Compound  Symmetry  Case  Functional  Remark  Result
V5Ga2C3(0001) slab  R-3m  V termination above C  r²SCAN  -  work function 4.75 eV
cubic In2Ge2O7  -  -  r²SCAN  -  formation energy -1.84 eV per atom
Li3Zn2SbO6  C2/m  W atom occupying a Sb lattice site  r²SCAN with HSE06 band edges  -  unpaired electrons (charge +1) 0.00; unpaired electrons (charge 0) 1; unpaired electrons (charge -1) 2
WO3  P21/c  interstitial Fe atom, Δμ at the growth limit of lowest defect ΔH_f  r²SCAN with HSE06 band edges  further charges may be stable  formation energy with Fermi level in mid gap -2.50 eV